DFT results

At the r²SCAN level, BaNiAs2 (space group Cmcm) shows an enthalpy of formation of -0.81 eV per atom.
According to r²SCAN, La3Ni3Cu (space group Cmcm) has an average La Bader charge of 1.11 e, an average Ni Bader charge of -0.92 e and an average Cu Bader charge of -0.56 e.